Simulation summary

LiAuS2 (100) surface in No. 12, thickness t = 13.4 Å by PBEsol => E_surf 0.24 J/m^2
Pt3Pd2Ga in C2/m, (010) surface, 12.5 Å film by HISS (remark: doubtful: it includes the strain energy of another functional's geometry) => E_surf 1.82 J/m^2
Ti3PN (110) surface in No. 63, thickness t = 6.0 Å by LDA (remark: doubtful: it includes the strain energy of another functional's geometry) => E_surf 2.72 J/m^2
CsGaBiH (11-20) surface in No. 156, thickness t = 11.3 Å by HSE06 (remark: doubtful: it includes the strain energy of another functional's geometry) => E_surf 0.28 J/m^2
Hf4CN (110) surface in No. 109, thickness t = 8.0 Å by HSE06 (remark: doubtful: it includes the strain energy of another functional's geometry) => E_surf 2.64 J/m^2
Pd3Au2Al (010) surface in No. 65, thickness t = 12.4 Å by HSE06 (remark: doubtful: it includes the strain energy of another functional's geometry) => E_surf 1.41 J/m^2
CuSbS (010) surface in No. 62, thickness t = 4.0 Å by PBEsol+D3(BJ) (remark: doubtful: it includes the strain energy of another functional's geometry) => E_surf 0.79 J/m^2
ScZrPSe in R3m, (11-20) surface, 3.7 Å film by r2SCAN+rVV10 => E_surf 1.38 J/m^2
CdZn2Te3 (100) surface in No. 36, thickness t = 6.6 Å by HSE06 => E_surf 0.23 J/m^2
Au3Ag3Ga in P63/m, (0001) surface, 11.8 Å film by r2SCAN (remark: doubtful: it includes the strain energy of another functional's geometry) => E_surf 0.80 J/m^2
CaAg2GeF8 (010) surface in No. 65, thickness t = 7.6 Å by HSE06 => E_surf 0.05 J/m^2
Ni5Cu (101) surface in No. 123, thickness t = 4.8 Å by LDA (remark: doubtful: it includes the strain energy of another functional's geometry) => E_surf 3.24 J/m^2
YPdAuAg in I-4m2, (100) surface, 4.2 Å film by r2SCAN => E_surf 1.12 J/m^2
IrCo8 in I4/mmm, (001) surface, 7.0 Å film by PBEsol => E_surf 2.94 J/m^2
Nb in P63/mmc, (10-10) surface, 9.4 Å film by HSE06 (remark: doubtful: it includes the strain energy of another functional's geometry) => E_surf 2.37 J/m^2; vs experiment: Nb (Im-3m): mean surface energy = 2.1 J/m² (high temperature, printed temperature unit doubtful)
Zr2CrZn (110) surface in No. 123, thickness t = 11.5 Å by BEEF-vdW (remark: doubtful: it includes the strain energy of another functional's geometry) => E_surf 1.81 J/m^2
Ca3Cu2O5 in Immm, (010) surface, 5.7 Å film by optPBE-vdW (remark: doubtful: it includes the strain energy of another functional's geometry) => E_surf 1.24 J/m^2
Ti4GaS8 in F-43m, (001) surface, 14.8 Å film by PBEsol => E_surf 0.35 J/m^2
Ta7Ni6 (10-11) surface in No. 166, thickness t = 12.5 Å by HSE06 (remark: doubtful: it includes the strain energy of another functional's geometry) => E_surf 2.97 J/m^2
IrNi3B2 (100) surface in No. 12, thickness t = 11.3 Å by r2SCAN+rVV10 => E_surf 2.43 J/m^2
Lu2O3 (0001) surface in No. 167, thickness t = 4.9 Å by MACE-MPA-0 (machine-learned potential) => E_surf 1.48 J/m^2
Fr2NaFeCl6 (110) surface in No. 225, thickness t = 14.6 Å by r2SCAN => E_surf 0.24 J/m^2
ScGe3 in Cmcm, (001) surface, 7.6 Å film by PBEsol => E_surf 1.15 J/m^2
CaCuAl (100) surface in No. 139, thickness t = 6.5 Å by HSE06 (remark: doubtful: it includes the strain energy of another functional's geometry) => E_surf 0.93 J/m^2
Fe5Ir (110) surface in No. 123, thickness t = 7.9 Å by PBEsol => E_surf 2.88 J/m^2
CoPt2 (001) surface in No. 141, thickness t = 17.2 Å by MACE-MPA-0 (machine-learned potential) => E_surf 2.37 J/m^2
Co5Ni in P-62m, (10-10) surface, 7.4 Å film by MEAM (force field) => E_surf 2.04 J/m^2
AgPbSeF (100) surface in No. 129, thickness t = 8.2 Å by r2SCAN => E_surf 0.41 J/m^2
ZrRuRhGa (110) surface in No. 216, thickness t = 4.4 Å by r2SCAN+SOC (remark: doubtful: it includes the strain energy of another functional's geometry) => E_surf 1.95 J/m^2
ordered In0.8Al0.2P0.4Sb0.6 (010) surface in No. 44, thickness t = 4.4 Å by PBEsol => E_surf 0.45 J/m^2
In5Sn (10-10) surface in No. 155, thickness t = 4.9 Å by SevenNet-l3i5 (machine-learned potential) => E_surf 0.31 J/m^2
BaPt4Al4 (100) surface in No. 87, thickness t = 8.7 Å by r2SCAN+SOC => E_surf 1.31 J/m^2